DFT results

Compound & Space group & Case & Theory & Remark & Energy of substitution [eV] \\
\hline
orthorhombic antimony selenoiodide (SbSeI) & Pnma & As dopant on a Se site, sublattice concentration 1/8 & r2SCAN+rVV10 & doubtful: it includes the strain energy of another functional's geometry & 1.55 \\
rhombohedral ordered Sc$_{0.5}$In$_{0.5}$N & R-3m & Ge dopant on a N site, biaxially strained by +1.2% in the (0001) plane ({111} in cubic notation), substituted fraction 1/14 & MACE-MPA-0+D3(BJ) (machine-learned potential) & - & 4.35 \\
orthorhombic CoNi$_{2}$S$_{4}$ & Fddd & Al dopant on a Co site, sublattice concentration 1/4 & RPBE & doubtful: it includes the strain energy of another functional's geometry & -0.75 \\
BaAg2SnS4 & I222 & Bi substituting for Sn, 1 in 4 & GGA-PBEsol & - & 1.30 \\
trigonal ScGe$_{2}$SbTe$_{5}$ & P3m1 & In dopant on a Ge site (site 1 of 2), sublattice concentration 1/8 & LDA & doubtful: it includes the strain energy of another functional's geometry & -0.24 \\
cubic ordered Al$_{0.25}$Ga$_{0.75}$Sb & P-43m & Cd dopant on a Ga site, sublattice concentration 1/12 & GGA-PBE & doubtful & 0.51 \\
tetragonal Be$_{2}$SiGeAs$_{4}$ & I-4 & Sb dopant on a Si site, sublattice concentration 1/5 & LDA & doubtful: it includes the strain energy of another functional's geometry & 1.64 \\
hexagonal ordered Hf$_{0.5}$Zr$_{0.5}$N & P-6m2 & P dopant on a N site, sublattice concentration 1/18 & LDA & - & 4.05 \\
rhombohedral YAlN$_{2}$ & R-3m & Hg dopant on an Y site, sublattice concentration 1/7 & SCAN & doubtful: it includes the strain energy of another functional's geometry & 6.51 \\
rhombohedral silicon (Si) & R-3m & P substitutional, 1-in-32 doping, with -2.4% equibiaxial strain parallel to (111) & PW91 & doubtful: it includes the strain energy of another functional's geometry & 0.05 \\
cubic BaPtP & P2$_{1}$3 & Te dopant on a P site, sublattice concentration 1/8 & SevenNet-l3i5 (machine-learned potential) & - & -0.04 \\
orthorhombic ordered Mg$_{0.75}$Zn$_{0.25}$O & Pmm2 & F dopant on an O site (site 4 of 4), sublattice concentration 1/16 & GGA-PBEsol & - & 0.74 \\
In5BN6 & P31m & Sn substituting for In (site 2 of 2), 1 in 15 & BLYP+D3 & doubtful: it includes the strain energy of another functional's geometry & 0.84 \\
tetragonal ScVSi$_{2}$S$_{2}$ & P4mm & Ti dopant on a vanadium site, sublattice concentration 1/4 & PET-OMat-S (machine-learned potential) & - & -1.34 \\
orthorhombic HfTiN & Cmmm & O dopant on a N site (next to 4 Hf and 2 Ti), sublattice concentration 1/8 & GGA-PBE & - & -1.41 \\
trigonal ordered Si$_{0.5}$Ge$_{0.5}$ & P3m1 & Sb dopant on a Si site, sublattice concentration 1/18 & r²SCAN & doubtful & 0.98 \\